Compound; Symmetry; Method; Hydrogenic donor ionization energy ED [meV]; Donor Bohr radius [Å]; Static dielectric constant for point-charge screening
RbNaMg2H6; No. 123; r²SCAN; 21.30; 18.1; 19.0
GaO(OH); P212121; r²SCAN; 36.44; 16.2; 12.1
KYO2; No. 166; r²SCAN; 103.27; 5.7; 12.8
In2O2(CO3); No. 8; r²SCAN; 41.05; 14.9; 11.8
LuSb2O4Cl; No. 123; r²SCAN; 4.01; 52.0; 35.2
Sr3Ga2O5Se; No. 123; r²SCAN; 13.87; 28.7; 18.0
LuGaGeO5; No. 55; r²SCAN; 34.89; 15.1; 13.6
K2Zn2Be2Si3O11; No. 74; r²SCAN; 223.28; 5.0; 7.0
alpha-lithium gallate; No. 166; r²SCAN; 34.85; 13.4; 15.3
Li2RaBaH6; No. 123; r²SCAN; 28.91; 18.1; 13.7
Li2MgGeO4 (lithium magnesium germanate); No. 91; r²SCAN; 50.31; 9.6; 14.8
BaZn2O3; No. 71; r²SCAN; 11.32; 28.0; 22.7
Ag5Ga5Te6S4; No. 21; r²SCAN+rVV10; 10.74; 57.4; 11.7
Li2ZnHfO4; P2/c; r²SCAN; 14.61; 19.7; 24.7
wolframite indium tantalate; No. 13; r²SCAN; 86.59; 4.9; 16.8
γ-zinc phosphate; -; r²SCAN; 108.53; 7.4; 9.7
Cd3PCl3; No. 164; r²SCAN+rVV10; 42.37; 16.1; 10.9
KInO2; No. 166; r²SCAN; 63.84; 11.8; 9.6
CsMgH3; No. 166; r²SCAN; 108.60; 8.4; 7.9
NaRaAl4O6N; No. 186; GGA-PBEsol; 52.83; 12.5; 11.3
Li3Mg2Ga3O8; No. 166; r²SCAN; 40.58; 12.4; 14.0
Pb6O(BO3)3Br; No. 57; r²SCAN; 42.82; 9.2; 19.5
LiMg6Zn2ScO10; No. 12; r²SCAN; 40.88; 12.6; 13.8
Sr3SiO5 (tristrontium silicate); No. 140; r²SCAN; 27.85; 13.8; 18.7